First-principles data

rVV10 predicts that CuH$_{4}$CoO$_{4}$ (space group #2) (-0.8% uniaxial strain parallel to [100]) has a magnetic moment per atom of 0.4 μB/atom.

PBE+U predicts that rubidium chromium oxide (Rb$_{4}$Cr$_{2}$O$_{5}$) (space group #8) has a magnetic moment per atom of 0.0 μB/atom.